Task: estimate the r²SCAN+rVV10 result for a freestanding Hf0.5Zr0.5O2 membrane with (011) faces and 8 cation layers, derived from the polar oIII polymorph (Pca2_1) (polar axis along c, alternating Hf and Zr planes, 3 H2O adsorbed on each surface and 1 H⁺ transferred from the positive to the negative surface per 37 Å² cell) (remark: not checked against measurements).
Answer: deviation of the cation interplanar spacing d_7,8 from its bulk value (planes indexed from the surface with positive polarization charge) -4.0 %